Simulation summary

| Crystal | Space group | Method | Result |
|---|---|---|---|
| CaInPt₂ | P6₃/mmc, #194 | DFT-r2SCAN | formation energy from the elements -0.8 eV/atom |
| Br₄In₃K | P2/c, #13 | r²SCAN+rVV10 | volume 33 Å^3/atom |
| Ni₂Pd₈Zn | C2/m, #12 | DFT-r2SCAN | Ni-site V_zz 2.69 ×10²¹ V/m²; quadrupole asymmetry parameter for nickel 0.95; magnitude of e²qQ/h at the Ni site 10.5 MHz; highest Ni NQR frequency 6.02 MHz; Zn-site V_zz -1.07 ×10²¹ V/m²; quadrupole asymmetry parameter for zinc 0.33 |
| HO₃Ta | P1, #1 | DFT-r2SCAN | electron effective mass 0.87 mₑ |
| Cs2FeF5 | P4/mmm | DFT-HSE06 | largest sphere-integrated Fe moment magnitude 4.09 μB; largest sphere-integrated F moment magnitude 0.10 μB |
| C₂H₆TeSBr₄ | P1̄, #2 | r²SCAN+rVV10 | electron effective mass for density of states calculations 0.99 mₑ; conduction band effective density of states N_c at 300 K 2.5e+19 per cm³; CB1–CB2 separation 0.08 eV; m_h* 2.1 mₑ; hole density-of-states effective mass 3.7 mₑ; effective density of states in the valence band at 300 K 1.8e+20 per cm³ |
| Th3Am2O9 | I-4m2 | DFT-r2SCAN | effective density of states in the valence band at 300 K 2.4e+20 per cm³; E(VB) − E(VB−1) in the spin channel of the valence-band maximum 0.00 eV; separation of the valence-band edges of the two spin channels 2.15 eV |
| Hf4Ni3Rh | Pmm2 | DFT-r2SCAN | real part of the dielectric constant at a wavelength of 633 nm -2.3; ε″(633 nm) 20 |
| LiSr₆Tl | I4/mmm, #139 | DFT-r2SCAN | maximum ρλ over the transport axes 470 ×10⁻¹⁶ Ω m² |
| O₇Sr₃Tc₂ | I4/mmm, #139 | DFT-r2SCAN | maximum spin moment within an atomic sphere 1.47 μB |
| rock-salt LaN | Fm-3m | DFT-r2SCAN | per-atom electron population of the occupied La(5d) states 1.5; occupied La 5d band centre relative to the VBM -1.65 eV; per-atom electron population of the occupied La(4f) states 0.2; occupied La 4f band centre relative to the VBM -1.21 eV; per-atom electron population of the occupied N(2p) states 4.0; occupied N 2p band centre relative to the VBM -1.32 eV |
| CuGaMnPd | F4̄3m, #216 | r²SCAN+SOC | spin magnetization 0.88 T |
| Pb₆S₅ | C2/m, #12 | DFT-HSE06 | calculated energy gap 0.0 eV |
| NaSe₄Tl₂U | P2/m, #10 | r²SCAN+rVV10 shifted to the HSE06 gap | calculated blueshift of the absorption onset from the bandgap 0.29 eV; direct absorption onset at α = 10 μm⁻¹ 2.30 eV; optical absorption coefficient for vertical transitions at a wavelength of 589 nm 4.8 per μm; theoretical maximum power conversion efficiency of a 0.5 μm thick solar cell from direct absorption 25.0 % |
| GeMg₂NY | P4/mmm, #123 | DFT-r2SCAN | 11 component of the elastic stiffness tensor in Voigt notation 180 GPa; 12 component of the elastic stiffness tensor in Voigt notation 64.3 GPa; 13 component of the elastic stiffness tensor in Voigt notation 39.0 GPa; 33 component of the elastic stiffness tensor in Voigt notation 218 GPa; 44 component of the elastic stiffness tensor in Voigt notation 79.0 GPa; 66 component of the elastic stiffness tensor in Voigt notation 99.7 GPa |
| BaBiCdF | P4/nmm, #129 | r²SCAN+SOC | r2SCAN band gap with spin-orbit coupling 0.00 eV |